A substitutional Mo impurity at the Zn site (Mo_Zn) in MgZnSe2 (space group P-4m2) (ordered alloy) was studied in r²SCAN+rVV10, where its Mo–Se nearest-neighbour bond length for charge -1 equals 2.61 Å and its displacement of Mo from the lattice site in charge state -1 equals 0.54 Å.